DFT results

- CCCC adsorbed on Al-terminated Al3Ti(110): rev-vdW-DF2 shortest C-Al distance (adsorbate C, surface Al) 1.96 angstrom, shortest C-Ti distance (adsorbate C, surface Ti) 2.15 angstrom, longest C–C bond in the adsorbed species 1.45 angstrom
- CH₂CC on the Al-terminated (100) surface of RuAl: rev-vdW-DF2 shortest C-Al distance (adsorbate C, surface Al) 1.97 angstrom, shortest C-Ru distance (adsorbate C, surface Ru) 2.41 angstrom, longest C–C bond in the adsorbed species 1.43 angstrom, d_C–H of the adsorbed species 1.10 angstrom
- CHCCHCHC(ads) on Al-terminated CuAl₂(001), θ phase: rev-vdW-DF2 shortest C-Al distance (adsorbate C, surface Al) 1.96 angstrom, longest C–C bond in the adsorbed species 1.43 angstrom, maximum C-H bond length within the adsorbate 1.11 angstrom
- C(CCH₃)CCHCHCH ring adsorbed on Al/Ni-terminated NiAl(110): rev-vdW-DF2 shortest C-Al distance (adsorbate C, surface Al) 1.95 angstrom, shortest C-Ni distance (adsorbate C, surface Ni) 2.09 angstrom, longest C–C bond in the adsorbed species 1.52 angstrom
- CH₂NH₂ adsorbate on the Al/Sc-terminated Al₃Sc(111) facet: rev-vdW-DF2 shortest C-Al distance (adsorbate C, surface Al) 2.16 angstrom, shortest C-Sc distance (adsorbate C, surface Sc) 2.65 angstrom, shortest N-Sc distance (adsorbate N, surface Sc) 2.23 angstrom, d_C–H of the adsorbed species 1.10 angstrom, d_C–N of the adsorbed species 1.49 angstrom, d_N–H of the adsorbed species 1.02 angstrom
- clean alpha-phase Al₂O₃(0001) substrate after C₂H₄ adsorption, associative (non-dissociative) adsorption at 0.73 nm⁻²: r2SCAN+rVV10 shortest adsorbate–surface C–Al distance 2.39 angstrom, largest Δd(C-C) on adsorption 0.015 angstrom, largest C-H bond length change upon adsorption 0.004 angstrom
- CCCCC on the γ-TiAl(110) surface terminated by Al: rev-vdW-DF2 shortest C-Al distance (adsorbate C, surface Al) 2.04 angstrom, shortest C-Ti distance (adsorbate C, surface Ti) 2.12 angstrom, longest C–C bond in the adsorbed species 1.47 angstrom